DFT results

When the prereaction complex for gas-phase formation of Sc(CH₃O)₂Br and HBr from Sc(CH₃O)Br₂ and CH₃OH by protonolysis (total electron spin 0) is calculated with ωB97X-D3(BJ), the entropy minus the summed entropies of the isolated reactants, all at 1 bar and 298 K is -144.6 J/(mol K) and the sum of Hirshfeld charges on the atoms of the first reactant is -0.28 e. When an O atom (bonded to 1 In and 2 Ga; to 2 In and 2 Ga without the defect; 2.77 Å from the defect) at interstitial H (charge -1; as a hydroxyl; nearest metals Ga at 2.3 Å, Ga at 2.3 Å, Ga at 2.7 Å, In at 2.8 Å and In at 2.9 Å) in amorphous In-Ga-Zn oxide (In:Ga:Zn = 2:3:1) is calculated with HSE06 on r²SCAN geometries (remark: such values missed their lab check; a learned potential made the glass; metals trap two of the electrons, and in HSE06 such forms are almost never as stable as charge +1), the ¹⁷O quadrupolar coupling constant C_Q is 4.67 MHz. We ran rev-vdW-DF2 on the band of the symmetric Ga-C stretch of CH3 bonded to Ga (one mode per cell) at the reacting site after the step Ga(CH3)3(g) → Ga(CH3)2* + CH3* (at two bonded surface atoms (bare Si and bare Si)) on otherwise H-covered Si(110) (1.3 nm² cell) (remark: the product may have lower forms) and found that its average length of the bonds undergoing the stretching vibration is 1.982 Å. When an O atom (bonded to 2 In and 1 Ga at 1.83 to 2.13 Å) (the higher in coupling of 2 such) in amorphous indium gallium zinc oxide with an atomic ratio of In:Ga:Zn = 3:2:1 (undefected host, quenched structure no. 5) is calculated with r2SCAN meta-GGA (remark: such values missed their lab check; a learned potential made the glass), the ¹⁷O quadrupolar coupling constant C_Q is 5.86 MHz and the electric field gradient asymmetry parameter is 0.48. We ran r²SCAN+rVV10 on a shorted capacitor of wurtzite Al0.67Sc0.33N (0001) on Pt(111) and under Nb-ended NbN(111) (8 cation planes thick, ordered alloy with zigzag chains of the rarer cation, fcc Pt and rock-salt NbN strained to fit the film, abrupt single-domain model, polarized away from the top interface) (remark: the same calculation in HSE06 missed its lab check; the top electrode is strained by up to 5.0%) and found that its electron barrier height for polarization directed away from the interface is 1.23 eV, its n-type Schottky barrier with polarisation pointing towards the interface is 2.25 eV, its depth of the valence-band maximum below the electrode Fermi level (P away from the interface) is 2.14 eV and its hole barrier height for polarization directed toward the interface is 1.11 eV. We ran DFT (PBEsol) on HfO₂ in the antipolar Pbca structure, dual-substituted on the cation sublattice with 9.38% Al and 9.38% V (zero stress, one Hf₂₆Al₃V₃O₆₄ special quasirandom structure (SQS)) (remark: not checked against measurements) and found that its E − E_Pca2_1 is 28.5 meV per formula unit. We ran DFT (PBEsol) on Mn4/Rh(111) (best structure from the search, no reaction with the substrate) (remark: the same calculation in r2SCAN+rVV10 missed its lab check) and found that its E_b = [n E_adatom/slab − E_cluster/slab − (n − 1) E_slab]/n is 0.20 eV, its energy to remove one atom from the cluster as an isolated adatom is 0.30 eV, its E_b = (E_slab + n E_atom − E_cluster/slab)/n is 4.19 eV and its energy cost of dividing into two surface-bound clusters with 2 and 2 atoms is 0.55 eV. When chlorine incorporated in place of oxygen in the amorphous InGaZnO₄ network (O site with d(O–Zn) = 1.97 Å and d(O–In) = 2.06, 2.20, 2.21 Å in the defect-free cell) is calculated with HSE06 (relaxed in HSE06) (remark: a learned potential made the glass; not checked against measurements; one site in one model), the Fermi level, counted upwards from the conduction band minimum, at which the ion takes two electrons and parts into a neutral O vacancy and a distant ion (charge +1) is -0.12 eV. We ran HISS on the N-decorated V_As near the interface between Al₂O₃ and cation-terminated In₀.₅Ga₀.₅As(001) (2.0 Å below interface 1 on the In₀.₅Ga₀.₅As side, top Al₂O₃/cation-terminated In₀.₅Ga₀.₅As(001) interface) (remark: one site in one model; includes a wider rearrangement of the stack; not checked against measurements) and found that its defect passivation energy with a reservoir of N₂ molecules and a mid-gap Fermi level in In₀.₅Ga₀.₅As (negative for an exothermic reaction) is -0.14 eV and its ΔE_r of passivation by NH₃ releasing 3/2 H₂ (ΔE_r < 0 exothermic), E_F = midgap of In₀.₅Ga₀.₅As is 1.09 eV. When the etch step F2(g) → 2 F (each on 2 Sr) (F2 breaking its F-F bond) on SrTiO₃(001) (tetragonal phase, SrO termination, no adsorbates) (surface area of 1.21 nm² per cell) is calculated with ωB97M-V//r²SCAN+rVV10 (remark: not checked against measurements), the reaction energy relative to the separated reactants is -4.04 eV. When Mg on Al's site next to Si on Al's site in alpha-Al2O3 (space group R-3c) (charge +1, spin 1/2, about C1 symmetry, nucleus: O with 4 Al at 1.88 to 2.04 Å, 2.47 Å from the atom with the most spin) is calculated with DD-PBE0 on HSE06 geometries, the Fermi contact hyperfine coupling a_iso of ¹⁷O is -22.7 MHz, the A_dip(¹⁷O) (A∥ = A_iso + 2A_dip) is -25.1 MHz, the eQV_zz/h at the ¹⁷O nucleus is -1.06 MHz and the local spin population from Voronoi analysis is 0.142 electrons. When a 4-atom Zn cluster on bare InP(110) (lowest form found, unreacted with the surface) is calculated with rev-vdW-DF2 (remark: the same calculation in r2SCAN+rVV10 missed its lab check; the intact adatom is only metastable; the flat form isn't level), the E_b = [n E_adatom/slab − E_cluster/slab − (n − 1) E_slab]/n is -0.02 eV. We ran DFT-LDA on 1L GeS (SnS-type) with a neutral 180° domain wall (at +4% strain along the armchair axis with the other axis held, started on a row with an upper metal, two walls per 6 cells) (remark: not checked against measurements; the wall may be at a saddle, and functionals differ widely) and found that its domain-wall energy per unit length (negative when stripes are favoured) is 88.10 meV/Å and its peak polar displacement between the walls normalised to that of the uniformly polarised layer is 0.97. We ran r2SCAN meta-GGA on the recoil ejection of Ga(OH) from the surface of GaN(101̄0) with one OH on each top Ga and one H on each top N (center-of-mass impulse on Ga(OH) along the outward normal, with its Ga atom 2.15 Å below the highest atom and 3 Ga-N bonds to the substrate, cell area 0.99 nm², T = 0 K) (remark: not checked against measurements) and found that its neutral Ga(OH) removal energy at frozen geometry is 7.36 eV. When the reaction Co(CH₂CHCH₂)(CO)₃* → Co(CH₂CHCH₂)(CO)₂* + CO* on Si-terminated CoSi₂(111) precovered with 5.4 CH₃ per nm² (in-plane cell area 1.49 nm²) is calculated with RPBE//rev-vdW-DF2 (remark: the surface itself rearranges; only an estimate, as no saddle converged; it binds differently on the clean surface), the coverage-induced shift of the transition-state energy from its clean-surface value, both relative to the gas phase is 0.45 eV. We ran TASK on r²SCAN+rVV10 geometries on tin-doped 2H-MoSe₂ (P63/mmc) at a doping level of 6.7×10²⁰ atoms/cm³ (4.17% Mo-site substitution) (layered bulk, neutral dopants in a periodic supercell, undoped r2SCAN+rVV10 lattice parameters, without SOC) (remark: not checked against measurements) and found that its shift due to doping of the lowest-energy minority-spin level arising from the splitting of the valence band maximum (VBM) is -0.238 eV, its minority-spin spectral weight of the lowest level of the split valence band edge is 35 %, its ΔE_VBM (doped − undoped, 2nd-lowest sublevel, minority spin) is -0.012 eV and its spectral weight of the second-lowest-energy component of the split valence band maximum in the minority-spin channel is 53 %.